Calculated properties

According to DFT (r2SCAN), Li2CrPaSe4 (No. 10) has an E_f of -1.3 eV atom⁻¹.
According to DFT (r2SCAN), Hf6Zn6O (No. 227) has an electronic density of states at the Fermi level N(EF) of 0.80 per eV per atom.
At the hybrid DFT (HSE06) level, RbNaAgSb (No. 11) shows a calculated lowest direct bandgap of 1.47 eV, a calculated SOC-corrected band gap of 0.99 eV and a calculated spin-orbit-corrected direct band-gap energy of 1.37 eV.
At the r2SCAN+U+rVV10 level, NaFe2Cl6 (No. 5) shows a magnetic moment of 0.0 μB/atom.
According to DFT (r2SCAN), Y3Mn2Ga9 (No. 71) has a B0 of 84 GPa.
According to DFT (r2SCAN), Ru3GaGe2 (No. 123) has an absorption cross section per unit volume of a small sphere in water from 400 to 700 nm of 13 μm²/μm³ and an absorption cross section per unit volume of a small sphere in water from 700 to 1350 nm of 9.9 μm²/μm³.
At the DFT (r2SCAN) level, Ti3Au2Zn4 (No. 12) shows a N(EF) with SOC of 0.54 per eV per atom.
According to r2SCAN+rVV10, C7H6CoN4 (No. 15) has an average Bader charge of Co of 1.26 e, an average Bader charge of C of 0.26 e, an average Bader charge of N of -0.86 e and an average Bader charge of H of 0.06 e.
At the DFT (r2SCAN) level, Y4Ru3Ag (P4/mmm) shows an yttrium 4d occupation number per atom of 2.1, a DOS-weighted average of E − EF over occupied Y 4d states of -1.86 eV, a ruthenium 4d occupation number per atom of 7.5, a DOS-weighted average of E − EF over occupied Ru 4d states of -1.58 eV, a silver 4d occupation number per atom of 9.8 and a DOS-weighted average of E − EF over occupied Ag 4d states of -5.23 eV.
At the DFT (r2SCAN) level, CaYCuAu (Amm2) shows an yttrium 4d occupation number per atom of 2.2, a DOS-weighted average of E − EF over occupied Y 4d states of -2.00 eV, a copper 3d occupation number per atom of 9.8, a DOS-weighted average of E − EF over occupied Cu 3d states of -3.05 eV, a gold 5d occupation number per atom of 9.7 and a DOS-weighted average of E − EF over occupied Au 5d states of -5.24 eV.
According to DFT (r2SCAN), Zr3PdC (No. 63) has a B0 of 149 GPa.
At the DFT (r2SCAN) level, NdCo2Ge2 (I4/mmm) shows an E_f of -0.5 eV atom⁻¹.
In experiments on Sr2SnS5 (monoclinic), the band gap is 2.38 eV. At the hybrid DFT (HSE06) level, Sr2SnS5 (No. 18) shows a calculated electronic band gap of 1.9 eV.
According to DFT (r2SCAN), Zr2Al4C5 (No. 166) has a reflectance at 450 nm of 22 %, a reflectance at 550 nm of 33 %, a reflectance at 633 nm of 46 % and a reflectance at 650 nm of 45 %.
According to r2SCAN+rVV10, La6Sb3P2Se (No. 12) has an absorption cross section per unit volume of a small sphere in water from 400 to 700 nm of 11 μm²/μm³ and an absorption cross section per unit volume of a small sphere in water from 700 to 1350 nm of 3.7 μm²/μm³.
At the DFT (r2SCAN) level, TbHP4O12 (No. 14) shows an elastic constant C44 of 21.8 GPa, an elastic constant C55 of 31.1 GPa, an elastic constant C66 of 39.1 GPa, an elastic constant C15 of 12.4 GPa, an elastic constant C25 of 2.5 GPa and an elastic constant C35 of 9.3 GPa.
According to DFT (r2SCAN), TaWMn4 (F-43m) has an interband contribution to ε2 at 0.5 eV of 98, an interband contribution to ε2 at 0.75 eV of 62, an interband contribution to ε2 at 1 eV of 59, an interband contribution to ε2 at 1.25 eV of 49, an interband contribution to ε2 at 1.5 eV of 41 and an interband contribution to ε2 at 2 eV of 33.
At the hybrid DFT (HSE06) level, TlAcMn2O6 (Imm2) shows a maximum magnitude of the atomic-sphere moment μ(Mn) of 3.41 Bohr magnetons.
According to DFT (r2SCAN), Zr2Ti5Co2Pd (No. 127) has a mean ε2 over 800–2500 nm (interband only, no Drude term) of 46.
At the DFT (r2SCAN) level, Nb2Mo8Ga (C2/m) shows a CIE L* of 83, a CIE a* of 1, a b* value of 3 and a chroma (C*ab) of 3.
At the r2SCAN+rVV10 level, Tl(NH3)2Br (No. 15) shows a conduction-band effective mass of 0.84 m0.
At the r2SCAN+U shifted to the HSE06 gap level, Pb2VO(AsO4)2 (No. 14) shows a refractive index extrapolated to infinite wavelength of 2.06, an electronic contribution to the dielectric constant of 4.23, an index of refraction at 589 nm of 2.11, a birefringence Δn at long wavelengths of 0.070, a birefringence value (Δn) at λ = 589 nm of 0.078 and an E_onset (direct absorption, α = 1/μm) of 4.13 eV.
According to DFT (r2SCAN), RbTl(HF2)2 (No. 97) has a hydrogen 1s occupation number per atom of 0.3, a hydrogen 1s band centre (filled states only, valence band top at zero) of -6.44 eV, a fluorine 2p occupation number per atom of 5.7 and a fluorine 2p band centre (filled states only, valence band top at zero) of -2.81 eV.
According to r2SCAN+rVV10, ZnC (No. 194) has an E_f of 0.1 eV atom⁻¹.
At the DFT (r2SCAN) level, Cu3Mn3S8 (No. 166) shows a plasma energy of 1.98 eV, an rms band velocity at the Fermi level of 2.82 ×10⁵ m/s, a figure of merit ρ0λ of 38.2 ×10⁻¹⁶ Ω m², a minimum plasma energy ħω_p of 1.94 eV, a largest principal value of ωp of 2.05 eV and a figure of merit ρλ along the optimal transport axis of 35.2 ×10⁻¹⁶ Ω m².
At the r2SCAN+rVV10 shifted to the HSE06 gap level, RbTlBr2 (P4/mmm) shows a refractive index extrapolated to infinite wavelength of 2.07, an electronic contribution to the dielectric constant of 4.28, an index of refraction at 589 nm of 2.16, a birefringence Δn at long wavelengths of 0.003, a birefringence value (Δn) at λ = 589 nm of 0.007 and a Vd of 15.
At the DFT (r2SCAN) level, ZnPd2AuO6 (No. 65) shows an electronic density of states at the Fermi level N(EF) of 0.12 per eV per atom.
According to DFT (r2SCAN), Ba2Au4AlSn3 (No. 115) has a real dielectric function ε1(633 nm) of -2.2 and an optical dielectric constant (imaginary part, 633 nm) of 17.
According to r2SCAN+rVV10, Sb2AsP (No. 6) has an interband contribution to ε2 at 0.5 eV of 56, an interband contribution to ε2 at 0.75 eV of 50, an interband contribution to ε2 at 1 eV of 47, an interband contribution to ε2 at 1.25 eV of 48, an interband contribution to ε2 at 1.5 eV of 46 and an interband contribution to ε2 at 2 eV of 35.
According to r2SCAN+rVV10, Eu(NH3)2Cl2 (No. 12) has a depth of the other spin channel's band edge below the valence band maximum of 4.69 eV and a spin splitting between the conduction band edges of 0.15 eV.
According to r2SCAN+U+rVV10, K3Na3FeCl8 (C2/m) has a hole effective mass at 24° from [101] of 47 m0.
At the r2SCAN+rVV10 shifted to the HSE06 gap level, C12H12CoS (No. 5) shows a real part of the refractive index for E ∥ b at 589 nm of 1.94, an index of refraction at 589 nm for light polarized 59° from the c-axis of 2.16 and a principal refractive index at 589 nm (31° from a) of 2.77.